Relaxed structures from a DFT study of these cases:
- O on N's site with added H near the interface of Al2O3 on GaN(0001)
- O on N's site near the interface of Al2O3 on GaN(0001)

They can include metastable forms and reference structures, such as a clean host or a free molecule. Learned potentials proposed many of the starting structures, and made any amorphous part.

A periodic cell (Al52Ga75H5N74O80, charge +1, net moment 1 μB), relaxed in r2SCAN:
286
Lattice="11.4785 0 0 -0.4415 11.47 0 -0.3313 -0.3754 23.6772" pbc="T T T"
N 7.874 5.491 0.034
N 0.799 10.079 0.04
N 8.745 2.452 0.103
N 2.54 3.988 0.057
N 10.953 4.778 0.101
N 6.973 8.55 0.147
N 6.547 0.169 0.224
N 0.342 1.68 0.182
N 4.769 6.251 0.15
N 3.917 9.366 0.173
N 1.695 7.053 0.26
N 10.054 7.83 0.298
N 9.159 10.886 0.281
Ga 5.167 1.477 0.66
Ga 2.166 2.18 0.682
Ga 7.362 3.733 0.662
Ga 4.323 4.457 0.729
Ga 1.228 5.209 0.748
Ga 2.552 10.619 0.732
Ga 8.305 0.73 0.841
Ga 10.478 3.002 0.75
Ga 9.586 5.998 0.792
Ga 6.573 6.744 0.757
Ga 3.518 7.57 0.769
Ga 0.346 8.356 0.827
Ga 5.68 9.827 0.811
Ga 10.969 11.333 0.79
Ga 8.69 9.084 0.881
N 5.189 1.434 2.656
N 2.119 2.179 2.659
N 10.508 2.968 2.71
N 7.405 3.727 2.668
N 4.319 4.479 2.701
N 1.24 5.217 2.702
N 6.555 6.782 2.72
N 3.486 7.553 2.717
N 2.54 10.606 2.705
N 10.956 11.366 2.736
N 8.291 0.691 2.772
N 9.63 6.016 2.75
N 0.381 8.305 2.798
N 8.732 9.091 2.807
N 5.655 9.852 2.753
Ga 1.73 6.992 3.178
Ga 3.44 0.92 3.332
Ga 0.357 1.693 3.345
Ga 5.654 3.203 3.32
Ga 2.571 3.941 3.337
Ga 4.801 6.251 3.334
Ga 3.877 9.354 3.345
Ga 6.512 0.183 3.357
Ga 8.732 2.482 3.359
Ga 10.948 4.742 3.362
Ga 7.859 5.491 3.352
Ga 10.058 7.802 3.395
Ga 6.961 8.566 3.393
Ga 0.797 10.114 3.407
Ga 9.178 10.887 3.395
O 2.052 6.663 5.134
N 6.512 0.179 5.309
N 3.433 0.898 5.296
N 0.342 1.726 5.309
N 8.742 2.475 5.319
N 5.659 3.208 5.284
N 2.582 3.905 5.303
N 10.963 4.773 5.325
N 7.885 5.507 5.308
N 4.837 6.249 5.294
N 9.981 7.842 5.347
N 6.931 8.589 5.339
N 3.842 9.335 5.305
N 9.166 10.898 5.347
N 0.743 10.186 5.351
H 1.319 7.373 5.513
Ga 5.185 1.44 5.947
Ga 4.342 4.472 5.922
Ga 11.349 -0.016 6.005
Ga 8.273 0.695 5.965
Ga 2.118 2.144 5.976
Ga 10.494 2.974 5.977
Ga 7.413 3.737 5.952
Ga 1.24 5.055 6.016
Ga 9.625 6.041 5.981
Ga 6.584 6.781 5.953
Ga 3.632 7.559 5.97
Ga 8.675 9.128 5.986
Ga 5.621 9.883 5.956
Ga 2.525 10.612 5.987
Ga 0.125 8.533 6.112
N 8.278 0.679 7.916
N 5.164 1.453 7.892
N 2.088 2.202 7.935
N 10.511 2.97 7.936
N 7.409 3.745 7.9
N 4.311 4.511 7.863
N 1.217 5.268 7.936
N 9.601 6.035 7.925
N 6.535 6.818 7.895
N 3.41 7.569 7.874
N 8.737 9.107 7.933
N 5.609 9.885 7.9
N 2.513 10.63 7.93
N -0.096 -0.071 7.958
N 0.289 8.364 8.021
Ga 8.729 2.459 8.549
Ga 5.633 3.232 8.509
Ga 4.766 6.291 8.498
Ga 6.954 8.624 8.528
Ga 3.845 9.372 8.548
Ga 6.499 0.208 8.561
Ga 3.418 0.935 8.593
Ga 0.337 1.688 8.643
Ga 2.579 3.975 8.554
Ga 10.89 4.76 8.591
Ga 7.834 5.529 8.569
Ga 1.648 7.079 8.558
Ga 10.013 7.799 8.635
Ga 9.175 10.894 8.598
Ga 0.772 10.131 8.663
N 5.624 3.259 10.431
N 4.77 6.327 10.41
N 6.475 0.256 10.504
N 3.391 0.931 10.542
N 8.734 2.46 10.482
N 2.593 3.984 10.502
N 7.805 5.539 10.525
N 1.684 7.041 10.538
N 6.973 8.674 10.454
N 3.838 9.378 10.479
N 9.205 10.896 10.54
N 0.336 1.647 10.632
N 10.87 4.755 10.555
N 10.045 7.761 10.569
N 0.79 10.039 10.607
Ga 1.218 5.228 11.007
Ga 7.384 3.724 11.057
Ga 4.372 4.562 11.076
Ga 6.501 6.875 11.081
Ga 3.476 7.591 11.09
Ga 8.752 9.124 11.119
Ga 5.618 9.93 11.068
Ga 8.265 0.68 11.188
Ga 5.137 1.528 11.177
Ga 2.116 2.22 11.209
Ga 10.467 2.939 11.153
Ga 2.531 10.62 11.225
Ga 9.523 6.024 11.295
Ga 0.326 8.247 11.261
Ga -0.526 11.287 11.326
H 8.286 0.625 12.719
O 1.102 5.044 12.834
O 6.581 7.394 12.84
O 4.777 1.95 12.948
O 7.314 3.373 12.876
O 4.775 4.787 12.91
O 3.876 7.512 12.886
O 9.065 8.975 12.94
O 5.324 10.006 12.879
O 1.833 2.466 13.041
O 10.393 3.016 13.083
O 9.028 6.135 13.143
O -0.26 10.724 13.113
O 2.551 10.839 13.098
O 0.223 7.862 13.16
Al 5.603 3.317 13.749
Al 8.137 7.677 13.678
Al 0.511 3.605 13.795
Al 5.291 8.393 13.813
Al 8.724 2.909 13.893
Al 4.029 6.071 13.918
Al 0.841 6.391 13.943
Al 4.159 10.908 13.948
Al 10.566 9.21 14.087
Al 1.132 11.141 14.321
Al 2.85 2.406 14.518
O 8.659 1.335 14.752
O -0.284 5.238 14.827
O 2.431 6.201 14.759
Al 9.344 5.74 14.921
O 6.962 8.63 14.861
O 5.541 0.479 15.011
O 4.121 3.611 14.991
O 4.249 9.43 14.975
O 5.081 6.865 15.063
O 9.649 7.63 15.106
O 3.055 0.747 15.212
O 0.427 0.786 15.196
O 6.655 2.984 15.225
O 8.977 4.024 15.188
O 0.711 9.619 15.234
O 9.444 10.254 15.234
Al 10.151 0.512 15.379
O 1.367 3.151 15.354
Al 7.029 1.18 15.594
O 7.532 5.952 15.654
Al 7.959 9.648 15.951
Al 6.5 7.325 16.131
Al 7.46 4.23 16.289
Al 4.505 0.849 16.499
Al 2.431 6.505 16.505
Al 0.632 1.995 16.641
Al -0.144 5.087 16.633
O 7.253 11.103 16.564
Al 4.34 3.971 16.722
Al 4.077 9.169 16.665
O 10.327 1.476 16.839
O 0.747 6.54 16.876
O 2.601 8.224 16.851
Al 0.976 9.08 16.889
O 9.738 5.83 16.965
Al 9.618 7.616 17.026
O 7.969 8.278 17.09
O 6.148 1.453 17.209
O 3.81 2.375 17.273
O 5.918 4.535 17.363
O 3.222 5.219 17.416
O 5.33 8.061 17.354
O 10.765 8.907 17.438
O 0.029 3.586 17.514
O 3.982 10.763 17.462
O 8.499 3.829 17.776
Al 9.536 2.458 18.036
Al 7.137 0.373 18.082
O 1.513 1.409 18.129
O 1.556 9.853 18.472
Al 9.062 5.366 18.7
O 8.487 1.185 18.768
Al 3.293 2.317 18.96
O 9.699 7.222 19.009
Al 5.075 7.679 19.066
Al 10.274 9.312 19.116
Al 1.535 -0.021 19.203
Al 5.893 4.637 19.192
O 5.907 10.794 19.254
O -0.627 11.029 19.306
Al 0.313 3.468 19.379
O 2.142 3.678 19.368
Al 2.925 5.326 19.371
O 4.648 6.012 19.428
O 3.749 8.814 19.435
O 8.687 10.126 19.365
Al 4.094 10.656 19.359
O 10.557 2.204 19.497
O 10.7 4.957 19.475
O 1.668 6.644 19.453
O 3.393 0.602 19.599
Al 1.943 8.448 19.648
Al 9.865 0.504 19.68
O 4.812 3.266 19.662
O 7.533 5.215 19.703
Al -0.197 6.671 19.823
O 6.504 8.093 19.938
Al 7.115 9.688 19.864
O 0.114 8.509 20.083
O 1.582 -0.285 21.14
O 6.732 2.064 21.338
O 0.536 3.609 21.309
O 3.043 5.141 21.301
O 3.986 10.624 21.322
O 9.332 0.629 21.415
O 3.416 2.278 21.548
Al 5.245 2.927 21.536
O 5.813 4.758 21.526
O 2.042 8.643 21.473
O 8.956 3.85 21.57
Al 7.606 5.128 21.637
O 10.795 6.323 21.568
O 7.242 9.758 21.637
Al 3.17 0.453 21.667
O 8.029 6.917 21.73
O 4.838 7.638 21.743
O 10.03 9.261 21.749
Al 2.242 3.634 21.837
Al 0.477 9.586 21.759
Al 8.348 2.126 21.888
Al 10.604 4.514 21.884
Al 6.639 8.067 21.881
Al 4.489 5.888 21.959
Al 3.673 9.002 21.99
Al 9.634 7.525 22.144
Al 8.767 10.476 22.137
H -0.014 1.281 22.838
H 6.252 -0.234 22.879
H 1.348 6.718 22.916
N 3.1 0.5 23.646
N 5.271 2.855 23.644

A periodic cell (Al52Ga75H5N74O80), relaxed in r2SCAN:
286
Lattice="11.4785 0 0 -0.4415 11.47 0 -0.3313 -0.3754 23.6772" pbc="T T T"
N 7.862 5.497 0.038
N 0.795 10.086 0.024
N 8.738 2.455 0.102
N 2.532 3.996 0.066
N 10.946 4.782 0.107
N 6.97 8.547 0.145
N 6.541 0.174 0.218
N 0.337 1.689 0.172
N 4.752 6.261 0.162
N 1.687 7.055 0.244
N 3.912 9.362 0.178
N 10.048 7.83 0.285
N 9.151 10.883 0.274
Ga 5.161 1.483 0.668
Ga 2.16 2.186 0.691
Ga 7.355 3.737 0.672
Ga 4.314 4.467 0.748
Ga 2.549 10.626 0.728
Ga 8.3 0.73 0.842
Ga 10.472 3.005 0.756
Ga 1.22 5.223 0.768
Ga 9.577 6.004 0.8
Ga 6.556 6.748 0.774
Ga 3.49 7.571 0.8
Ga 0.343 8.358 0.817
Ga 5.681 9.829 0.81
Ga 10.962 11.341 0.776
Ga 8.69 9.079 0.886
N 5.187 1.445 2.658
N 2.113 2.192 2.661
N 10.497 2.97 2.707
N 7.396 3.734 2.672
N 4.306 4.495 2.712
N 1.22 5.231 2.709
N 6.525 6.789 2.736
N 3.437 7.564 2.742
N 5.669 9.857 2.74
N 2.547 10.622 2.686
N 10.946 11.383 2.711
N 8.29 0.693 2.768
N 9.614 6.022 2.754
N 0.369 8.328 2.76
N 8.739 9.085 2.809
Ga 3.435 0.929 3.341
Ga 0.351 1.698 3.348
Ga 5.64 3.218 3.332
Ga 2.553 3.96 3.347
Ga 1.674 7.008 3.276
Ga 3.888 9.367 3.345
Ga 6.511 0.188 3.361
Ga 8.723 2.484 3.364
Ga 10.931 4.742 3.373
Ga 7.84 5.504 3.363
Ga 4.756 6.279 3.373
Ga 10.08 7.805 3.406
Ga 6.967 8.569 3.405
Ga 0.794 10.131 3.373
Ga 9.181 10.886 3.392
O 1.645 6.833 5.188
N 6.527 0.197 5.308
N 3.427 0.919 5.298
N 0.339 1.716 5.306
N 8.732 2.474 5.32
N 5.638 3.235 5.293
N 2.548 3.953 5.307
N 10.922 4.742 5.328
N 7.846 5.531 5.316
N 4.707 6.324 5.328
N 6.998 8.584 5.347
N 3.935 9.39 5.271
N 0.746 10.187 5.288
N 9.176 10.885 5.34
N 10.146 7.815 5.358
Ga 5.181 1.447 5.944
Ga 4.309 4.512 5.929
Ga 5.669 9.881 5.947
Ga 11.372 -0.054 5.98
Ga 8.286 0.686 5.961
Ga 2.109 2.169 5.969
Ga 10.491 2.96 5.977
Ga 7.403 3.745 5.952
Ga 1.2 5.146 5.983
Ga 9.619 6.042 5.972
Ga 6.511 6.803 5.954
Ga 3.395 7.658 6.004
Ga 8.781 9.086 5.978
Ga 2.538 10.583 5.964
Ga 0.429 8.406 6.05
H 2.043 8.611 6.468
N -0.077 -0.099 7.941
N 8.293 0.664 7.914
N 5.174 1.441 7.891
N 2.095 2.195 7.931
N 10.518 2.949 7.938
N 7.413 3.73 7.901
N 4.317 4.496 7.872
N 1.22 5.264 7.934
N 9.602 6.011 7.92
N 6.546 6.803 7.898
N 8.758 9.084 7.927
N 5.63 9.874 7.898
N 2.532 10.627 7.926
N 3.461 7.53 7.957
N 0.296 8.296 8.009
Ga 8.736 2.445 8.542
Ga 5.635 3.218 8.504
Ga 2.575 3.972 8.54
Ga 4.789 6.272 8.513
Ga 6.972 8.611 8.515
Ga 3.861 9.354 8.543
Ga 6.51 0.194 8.552
Ga 3.422 0.922 8.581
Ga 0.348 1.662 8.626
Ga 10.903 4.746 8.579
Ga 7.842 5.516 8.559
Ga 1.678 7.063 8.586
Ga 10.036 7.775 8.615
Ga 0.788 10.077 8.622
Ga 9.194 10.872 8.578
N 5.63 3.243 10.432
N 4.791 6.303 10.433
N 6.986 8.657 10.449
N 6.487 0.241 10.5
N 3.398 0.919 10.539
N 8.74 2.445 10.479
N 2.598 3.969 10.501
N 7.816 5.521 10.523
N 3.852 9.369 10.485
N 9.216 10.879 10.526
N 0.344 1.629 10.624
N 10.878 4.737 10.552
N 1.697 7.02 10.569
N 10.055 7.741 10.566
N 0.8 10.015 10.587
Ga 1.225 5.209 11.007
Ga 10.475 2.921 11.139
Ga 7.39 3.709 11.051
Ga 4.377 4.543 11.077
Ga 6.517 6.859 11.078
Ga 3.494 7.577 11.085
Ga 8.766 9.106 11.103
Ga 5.632 9.915 11.06
Ga 8.278 0.661 11.175
Ga 5.146 1.51 11.168
Ga 2.122 2.205 11.201
Ga 2.538 10.606 11.21
Ga 9.532 6.008 11.284
Ga 0.334 8.23 11.254
Ga -0.513 11.265 11.301
H 8.308 0.607 12.709
O 1.1 5.025 12.838
O 6.589 7.38 12.841
O 4.792 1.927 12.945
O 7.315 3.363 12.876
O 4.767 4.768 12.921
O 3.884 7.505 12.89
O 9.071 8.966 12.933
O 5.343 9.993 12.878
O 1.835 2.451 13.042
O 10.393 3 13.079
O 9.033 6.123 13.141
O -0.25 10.709 13.099
O 2.559 10.835 13.095
O 0.224 7.853 13.168
Al 5.602 3.301 13.745
Al 8.145 7.669 13.67
Al 0.507 3.586 13.789
Al 5.299 8.379 13.806
Al 8.726 2.897 13.884
Al 4.028 6.064 13.917
Al 0.837 6.376 13.937
Al 4.172 10.891 13.934
Al 10.571 9.202 14.072
Al 1.134 11.139 14.307
Al 2.84 2.398 14.525
O 8.651 1.325 14.75
O -0.29 5.231 14.827
O 2.427 6.194 14.76
Al 9.34 5.729 14.916
O 6.965 8.617 14.859
O 5.53 0.466 15.013
O 4.118 3.587 14.998
O 4.252 9.416 14.97
O 5.082 6.851 15.064
O 9.647 7.619 15.106
O 3.037 0.747 15.226
O 0.415 0.785 15.172
O 6.649 2.973 15.227
O 8.976 4.01 15.186
O 0.714 9.627 15.234
O 9.444 10.241 15.225
Al 10.143 0.499 15.367
O 1.355 3.146 15.359
Al 7.021 1.169 15.59
O 7.53 5.937 15.656
Al 7.96 9.636 15.947
Al 6.5 7.313 16.127
Al 7.459 4.216 16.289
Al 4.493 0.84 16.499
Al 2.422 6.49 16.507
Al 0.623 1.972 16.633
Al -0.156 5.061 16.63
O 7.25 11.09 16.559
Al 4.341 3.958 16.725
Al 4.071 9.156 16.659
O 10.322 1.44 16.84
O 2.588 8.215 16.846
O 0.747 6.495 16.901
Al 0.978 9.1 16.89
O 9.732 5.82 16.963
Al 9.621 7.606 17.02
O 7.971 8.268 17.088
O 6.143 1.439 17.207
O 3.81 2.366 17.285
O 5.328 8.053 17.349
O 5.919 4.521 17.366
O 3.227 5.211 17.414
O 10.77 8.898 17.436
O -0.009 3.553 17.51
O 3.974 10.751 17.458
O 8.5 3.816 17.774
Al 9.554 2.454 18.028
Al 7.141 0.366 18.078
O 1.5 1.389 18.116
O 1.557 9.854 18.474
Al 9.059 5.357 18.696
O 8.488 1.185 18.76
Al 3.306 2.32 18.976
O 9.697 7.22 19.005
Al 5.071 7.673 19.062
Al 10.265 9.298 19.118
Al 1.527 -0.023 19.204
Al 5.892 4.636 19.194
O 5.902 10.79 19.249
O -0.634 11.015 19.31
Al 0.309 3.462 19.382
O 2.134 3.673 19.351
Al 2.926 5.318 19.37
O 4.647 6.008 19.42
O 3.746 8.808 19.424
O 8.676 10.119 19.35
Al 4.087 10.65 19.355
O 10.559 2.193 19.503
O 10.703 4.954 19.457
O 1.672 6.639 19.458
O 3.393 0.601 19.596
Al 1.942 8.443 19.647
Al 9.857 0.496 19.677
O 4.811 3.27 19.668
O 7.532 5.208 19.702
Al -0.195 6.663 19.815
O 6.499 8.086 19.933
Al 7.108 9.681 19.86
O 0.115 8.501 20.077
O 1.579 -0.283 21.133
O 6.726 2.074 21.338
O 0.534 3.616 21.308
O 3.044 5.133 21.299
O 3.978 10.619 21.318
O 9.318 0.624 21.409
O 3.405 2.282 21.54
O 5.806 4.766 21.53
O 2.04 8.647 21.468
Al 5.239 2.936 21.553
O 8.955 3.851 21.572
Al 7.601 5.128 21.648
O 10.787 6.317 21.556
O 7.234 9.753 21.63
Al 3.166 0.454 21.669
O 8.023 6.915 21.721
O 4.831 7.637 21.739
O 10.021 9.258 21.731
Al 0.474 9.588 21.756
Al 8.342 2.127 21.892
Al 2.235 3.637 21.855
Al 10.601 4.514 21.9
Al 6.633 8.062 21.884
Al 4.479 5.891 21.977
Al 3.667 9 22.001
Al 9.629 7.522 22.137
Al 8.757 10.472 22.135
H -0.013 1.3 22.827
H 6.245 -0.223 22.873
H 1.351 6.711 22.901
N 3.096 0.509 23.639
N 5.26 2.864 23.646

A periodic cell (Al52Ga75H5N74O80, charge +2), relaxed in r2SCAN:
286
Lattice="11.4785 0 0 -0.4415 11.47 0 -0.3313 -0.3754 23.6772" pbc="T T T"
N 7.854 5.501 0.046
N 0.789 10.092 0.04
N 8.735 2.462 0.109
N 2.522 4.011 0.079
N 10.947 4.791 0.121
N 6.535 0.177 0.227
N 0.332 1.693 0.186
N 4.744 6.269 0.179
N 6.958 8.556 0.155
N 3.899 9.368 0.192
N 1.68 7.068 0.27
N 10.038 7.838 0.3
N 9.149 10.894 0.284
Ga 5.156 1.488 0.658
Ga 2.154 2.199 0.684
Ga 7.349 3.74 0.661
Ga 4.309 4.469 0.741
Ga 2.539 10.635 0.727
Ga 8.295 0.738 0.839
Ga 10.469 3.012 0.753
Ga 1.217 5.24 0.78
Ga 9.569 6.006 0.79
Ga 6.553 6.753 0.765
Ga 3.484 7.58 0.806
Ga 0.33 8.369 0.818
Ga 5.668 9.834 0.811
Ga 10.959 11.345 0.784
Ga 8.676 9.092 0.876
N 5.182 1.444 2.66
N 2.106 2.211 2.667
N 10.5 2.977 2.715
N 7.395 3.73 2.673
N 4.305 4.493 2.72
N 6.525 6.789 2.74
N 2.532 10.633 2.702
N 10.948 11.381 2.735
N 8.285 0.696 2.773
N 1.224 5.269 2.753
N 9.608 6.018 2.751
N 3.433 7.569 2.776
N 0.347 8.336 2.781
N 8.716 9.096 2.807
N 5.645 9.859 2.758
Ga 3.429 0.948 3.322
Ga 0.35 1.703 3.344
Ga 5.644 3.212 3.315
Ga 2.55 3.975 3.341
Ga 7.838 5.494 3.344
Ga 4.765 6.269 3.34
Ga 1.663 7.05 3.285
Ga 3.866 9.384 3.344
Ga 6.507 0.191 3.351
Ga 8.725 2.486 3.355
Ga 10.93 4.749 3.367
Ga 10.041 7.804 3.369
Ga 6.95 8.573 3.391
Ga 0.791 10.13 3.382
Ga 9.174 10.89 3.384
N 6.516 0.177 5.308
N 3.418 0.95 5.291
N 0.349 1.699 5.311
N 8.744 2.469 5.32
N 5.647 3.22 5.288
N 2.542 4.003 5.316
N 10.948 4.76 5.331
N 7.85 5.509 5.307
N 4.741 6.291 5.327
O 1.656 7.052 5.335
N 10.058 7.802 5.329
N 6.955 8.581 5.346
N 3.846 9.372 5.306
N 0.783 10.106 5.335
N 9.182 10.878 5.34
Ga 5.186 1.439 5.93
Ga 7.412 3.728 5.943
Ga 4.325 4.482 5.906
Ga 6.543 6.788 5.928
Ga 3.484 7.604 5.908
Ga 5.634 9.874 5.946
Ga 11.378 -0.069 5.987
Ga 8.287 0.68 5.953
Ga 2.1 2.202 5.97
Ga 10.504 2.957 5.973
Ga 1.205 5.191 6.005
Ga 9.608 6.021 5.957
Ga 0.267 8.39 6.001
Ga 8.729 9.098 5.969
Ga 2.532 10.657 5.965
N 3.214 7.759 7.826
N -0.088 -0.086 7.941
N 8.29 0.662 7.907
N 5.171 1.404 7.88
N 2.088 2.227 7.932
N 10.523 2.954 7.934
N 7.424 3.727 7.902
N 4.333 4.435 7.857
N 1.233 5.279 7.945
N 9.65 6.021 7.906
N 6.612 6.789 7.882
N 0.296 8.339 7.924
N 8.74 9.09 7.919
N 5.615 9.86 7.896
N 2.492 10.683 7.91
H 3.871 7.192 8.343
Ga 8.751 2.432 8.548
Ga 5.674 3.128 8.511
Ga 6.967 8.618 8.535
Ga 6.522 0.18 8.556
Ga 3.404 0.962 8.591
Ga 0.345 1.671 8.637
Ga 2.571 3.982 8.568
Ga 10.917 4.734 8.593
Ga 7.944 5.488 8.572
Ga 5.166 5.902 8.635
Ga 1.555 7.075 8.605
Ga 10.029 7.799 8.6
Ga 3.834 9.492 8.553
Ga 0.768 10.109 8.624
Ga 9.187 10.878 8.583
N 5.637 3.247 10.426
N 4.802 6.292 10.418
N 6.489 0.241 10.495
N 3.398 0.927 10.538
N 8.746 2.444 10.48
N 2.6 3.976 10.513
N 7.826 5.525 10.522
N 10.068 7.751 10.542
N 6.984 8.659 10.456
N 3.85 9.377 10.469
N 9.216 10.882 10.524
N 0.346 1.633 10.626
N 10.883 4.74 10.554
N 1.693 7.03 10.551
N 0.797 10.017 10.576
Ga 1.223 5.215 11.028
Ga 7.402 3.706 11.064
Ga 4.365 4.512 11.124
Ga 6.545 6.872 11.116
Ga 3.487 7.592 11.076
Ga 8.774 9.112 11.112
Ga 5.633 9.922 11.078
Ga 8.281 0.662 11.188
Ga 5.151 1.505 11.178
Ga 2.118 2.204 11.223
Ga 10.477 2.922 11.161
Ga 2.529 10.615 11.222
Ga 9.549 6.019 11.303
Ga 0.331 8.246 11.279
Ga -0.516 11.272 11.314
H 8.298 0.595 12.719
O 1.107 5.043 12.846
O 4.79 1.95 12.933
O 7.32 3.365 12.876
O 4.792 4.785 12.922
O 6.602 7.393 12.857
O 3.904 7.499 12.858
O 9.083 8.966 12.929
O 5.323 10.006 12.879
O 1.836 2.466 13.046
O 10.395 3.013 13.083
O 9.043 6.132 13.139
O -0.246 10.715 13.098
O 2.551 10.833 13.087
O 0.23 7.855 13.162
Al 8.16 7.681 13.699
Al 5.61 3.302 13.763
Al 0.506 3.605 13.81
Al 5.304 8.4 13.825
Al 8.726 2.906 13.902
Al 4.039 6.076 13.922
Al 0.844 6.39 13.961
Al 4.153 10.912 13.955
Al 10.573 9.213 14.094
Al 1.133 11.139 14.323
Al 2.84 2.401 14.535
O 8.66 1.329 14.747
O -0.28 5.228 14.832
O 2.444 6.209 14.756
Al 9.347 5.736 14.93
O 6.967 8.64 14.862
O 5.545 0.484 15.009
O 4.124 3.597 14.989
O 4.247 9.431 14.974
O 5.088 6.878 15.057
O 9.644 7.63 15.101
O 3.061 0.732 15.198
O 0.427 0.783 15.197
O 6.665 2.981 15.226
O 8.979 4.023 15.193
O 0.705 9.613 15.229
O 9.443 10.255 15.227
Al 10.151 0.513 15.385
O 1.367 3.147 15.361
Al 7.034 1.176 15.6
O 7.533 5.955 15.648
Al 7.96 9.656 15.958
Al 6.505 7.331 16.137
Al 7.458 4.234 16.293
Al 4.51 0.851 16.505
Al 2.435 6.514 16.505
Al -0.141 5.098 16.643
O 7.258 11.11 16.573
Al 0.626 1.999 16.651
Al 4.333 3.971 16.724
Al 4.077 9.176 16.669
O 10.323 1.486 16.84
O 0.742 6.565 16.844
O 2.603 8.231 16.85
Al 0.97 9.072 16.89
O 9.738 5.834 16.962
Al 9.614 7.618 17.035
O 7.966 8.279 17.089
O 6.148 1.457 17.211
O 3.803 2.373 17.269
O 5.912 4.539 17.357
O 3.21 5.218 17.411
O 5.329 8.066 17.354
O 10.755 8.915 17.437
O 0.032 3.594 17.519
O 3.981 10.769 17.466
O 8.495 3.837 17.779
Al 9.532 2.466 18.041
Al 7.134 0.38 18.092
O 1.515 1.412 18.132
O 1.547 9.854 18.471
Al 9.053 5.371 18.706
O 8.483 1.196 18.773
Al 3.276 2.321 18.956
O 9.688 7.224 19.007
Al 5.066 7.685 19.067
Al 10.268 9.326 19.116
Al 1.53 -0.019 19.205
Al 5.88 4.644 19.185
O 5.901 10.803 19.262
O -0.634 11.039 19.305
Al 0.305 3.481 19.39
O 2.133 3.685 19.373
Al 2.917 5.331 19.377
O 4.637 6.018 19.421
O 1.655 6.65 19.446
O 3.741 8.82 19.438
O 8.678 10.132 19.372
Al 4.089 10.661 19.368
O 10.554 2.213 19.5
O 10.693 4.967 19.474
O 3.389 0.609 19.609
Al 9.859 0.514 19.687
O 4.799 3.277 19.662
O 7.519 5.216 19.707
Al 1.935 8.453 19.651
Al -0.207 6.679 19.829
O 6.492 8.099 19.945
Al 7.107 9.693 19.872
O 0.102 8.516 20.085
O 1.574 -0.279 21.14
O 6.72 2.085 21.348
O 0.526 3.622 21.32
O 3.029 5.155 21.311
O 3.974 10.628 21.335
O 9.322 0.64 21.42
Al 5.229 2.944 21.535
O 5.793 4.773 21.543
O 2.029 8.645 21.478
O 3.403 2.293 21.561
O 8.949 3.864 21.584
Al 7.589 5.135 21.639
O 10.784 6.331 21.573
O 7.232 9.763 21.645
Al 3.16 0.464 21.666
O 8.015 6.922 21.734
O 4.824 7.645 21.755
O 10.02 9.268 21.754
Al 0.466 9.594 21.758
Al 8.338 2.138 21.892
Al 2.229 3.649 21.851
Al 10.597 4.526 21.901
Al 6.625 8.072 21.884
Al 4.47 5.901 21.983
Al 3.657 9.006 22.003
Al 9.62 7.533 22.144
Al 8.757 10.484 22.137
H -0.022 1.297 22.841
H 6.24 -0.228 22.883
H 1.348 6.723 22.925
N 3.087 0.517 23.65
N 5.256 2.869 23.656
